First-principles data

A neutral Ca monovacancy in monoclinic Ca2 S6 Y3 [C2/m] (calculated in a cell of 33 atoms) was studied in HISS, where its D(E) averaged from about 0.4 eV below to about 0.4 eV above E_F equals 0.145 states/eV per atom.